Calculated properties

crystal  space group  method  result
BaSr2GeO4(O2)  Cmc2_1, no. 36  r2SCAN+rVV10  average volume per atom 15.7 Å^3/atom
SnGeSiO6  P4_2nm, no. 102  r2SCAN  electron band mass 0.31 m_e